| crystal | space group | functional | result |
|---|---|---|---|
| Rb2C2O4 | P21/c, no. 14 | r²SCAN shifted to the HSE06 gap | n(0) 1.56; electronic part of the relative permittivity (εel) 2.43; refractive index at 589 nm 1.57; birefringence in the long-wavelength limit 0.026; birefringence Δn at 589 nm 0.028; Abbe number Vd 57 |
| Na2S5 | Pba2, no. 32 | HSE06 | calculated band gap 2.53 eV |
| BaAl2Te4 | Cccm, no. 66 | r²SCAN+rVV10 | energy separation ΔE to the next valence band 0.00 eV |
| Ba2Ag4SnBi3 | P-4m2, no. 115 | r²SCAN+rVV10 | 5p orbital population per Sn atom (occupied states) 3.0; barycentre of the filled part of the Sn 5p band referenced to the Fermi energy -2.43 eV; 6s orbital population per Bi atom (occupied states) 1.8; barycentre of the filled part of the Bi 6s band referenced to the Fermi energy -11.01 eV; 6p orbital population per Bi atom (occupied states) 4.1; barycentre of the filled part of the Bi 6p band referenced to the Fermi energy -2.45 eV |
| LiCrSnS4 | Imma | r²SCAN shifted to the HSE06 gap | calculated absorption onset energy minus bandgap 0.40 eV; direct optical absorption onset E_onset at 10 μm⁻¹ 2.86 eV; linear absorption coefficient (direct transitions, 589 nm) 0.71 per μm; ideal solar cell efficiency for a 0.5 μm thick absorber with direct absorption only 16.9 % |
| Ca5Cd3 | P4/mmm | r2SCAN | atomic volume 31.6 A^3/atom |
| FeRh2Zn | P4/mmm, no. 123 | r2SCAN | net magnetization 1.15 μB/atom |
| Nb2P5 | Pnma, no. 62 | r2SCAN | compression modulus 147 GPa |
| La2Pd4Ga3Bi | P-4m2, no. 115 | r2SCAN | dNN(Pd–Ga) 2.47 Å; dNN(Pd–Bi) 2.74 Å; dNN(La–Pd) 3.35 Å |
| KAmSiSe4 | P21, no. 4 | r²SCAN+rVV10 shifted to the HSE06 gap | calculated absorption onset energy minus bandgap 0.11 eV; direct optical absorption onset E_onset at 10 μm⁻¹ 1.84 eV; linear absorption coefficient (direct transitions, 589 nm) 13 per μm; ideal solar cell efficiency for a 0.5 μm thick absorber with direct absorption only 27.9 % |
| Y4HfAs5 | I4/m, no. 87 | r2SCAN | DOS at EF 0.20 per eV per atom |
| CsLu2CuS4 | Cmcm, no. 63 | r²SCAN+SOC | magnitude of the valence-band spin splitting 0.00 meV; valence-band spin-splitting strength αv 0.00 eV Å; SOC-induced conduction-band spin splitting 0.00 meV; spin-splitting parameter α of the conduction band 0.00 eV Å |